DFT results

DFT-r2SCAN gives a dilute Zn solute in rock-salt TiC (Fm-3m) (remark: it replaces C; with a chemical potential of -0.93 eV for the replaced atom) a ΔH_sol (elemental solute reference) of 2.63 eV. DFT-r2SCAN gives a dilute Sb solute in B20 FeGe (P213) (remark: it replaces Ge; with a chemical potential of 0.0 eV for the replaced atom) a ΔH_sol (elemental solute reference) of 0.99 eV. DFT-r2SCAN predicts that a dilute Al solute in MoN (P63/mmc) (remark: it replaces Mo; with a chemical potential of 0.0 eV for the replaced atom) has a ΔH_sol (elemental solute reference) of -0.70 eV. DFT-r2SCAN predicts that a dilute Mn impurity in cubic Pt₇Cu (Fm3̄m, cubic) (remark: it replaces Cu; with a chemical potential of -0.66 eV for the replaced atom) has a ΔH_sol (elemental solute reference) of -2.21 eV. DFT-r2SCAN gives a dilute Si solute in Ti3Rh2In3 (P-62m) (remark: it replaces Rh; with a chemical potential of -1.35 eV for the replaced atom) a ΔH_sol (elemental solute reference) of -0.40 eV. DFT-r2SCAN gives a dilute Sb impurity in orthorhombic ErPdAs (Pnma, orthorhombic) (remark: it replaces As; with a chemical potential of -0.84 eV for the replaced atom) a ΔH_sol (elemental solute reference) of -0.09 eV. DFT-r2SCAN predicts that a dilute Ge impurity in tetragonal Ta₄N₅ (I4/m, tetragonal) (remark: it replaces Ta; with a chemical potential of -1.7 eV for the replaced atom) has a ΔH_sol (elemental solute reference) of 3.10 eV. DFT-r2SCAN predicts that a dilute Cu impurity in tetragonal HoMn₄Al₈ (I4/mmm, tetragonal) (remark: it replaces Mn; with a chemical potential of -0.6 eV for the replaced atom) has a ΔH_sol (elemental solute reference) of -0.43 eV. r²SCAN+rVV10 predicts that a dilute Ru solute in α-SnO (P4/nmm) (remark: it replaces Sn; with a chemical potential of 0.0 eV for the replaced atom) has a ΔH_sol (elemental solute reference) of 3.23 eV. DFT-r2SCAN predicts that a dilute P impurity in hexagonal ZrMn₆Ge₆ (P6/mmm, hexagonal) (remark: it replaces Ge; with a chemical potential of 0.0 eV for the replaced atom) has a ΔH_sol (elemental solute reference) of -0.63 eV. DFT-r2SCAN gives a dilute Sn impurity in tetragonal Zr₂Co₂In (P4/mbm, tetragonal) (remark: it replaces In; with a chemical potential of -0.47 eV for the replaced atom) a ΔH_sol (elemental solute reference) of -0.82 eV. DFT-r2SCAN predicts that a dilute Bi impurity in L10 platinum manganese (remark: it replaces Mn; with a chemical potential of -1.23 eV for the replaced atom) has a ΔH_sol (elemental solute reference) of 2.15 eV. DFT-r2SCAN gives a dilute Y impurity in hcp rhenium (remark: it replaces Re) a ΔH_sol (elemental solute reference) of 2.67 eV, a ΔH_soln (at solute saturation) of 3.35 eV, a solute misfit volume of 10.2 Å³ per solute atom and a strongest solute–vacancy binding energy among neighboring sites of 1.13 eV. DFT-r2SCAN gives a dilute Al impurity in orthorhombic dinickel silicide (Pnma, orthorhombic) (remark: it replaces Si; with a chemical potential of -1.27 eV for the replaced atom) a ΔH_sol (elemental solute reference) of -1.32 eV. DFT-r2SCAN predicts that a dilute W impurity in tetragonal SrAl₄ (I4/mmm, tetragonal) (remark: it replaces Al; with a chemical potential of -0.2 eV for the replaced atom) has a ΔH_sol (elemental solute reference) of 1.07 eV. DFT-r2SCAN predicts that a dilute Bi impurity in tetragonal iridium(IV) oxide (P4₂/mnm, tetragonal) (remark: it replaces Ir; with a chemical potential of -0.65 eV for the replaced atom) has a ΔH_sol (elemental solute reference) of 0.23 eV.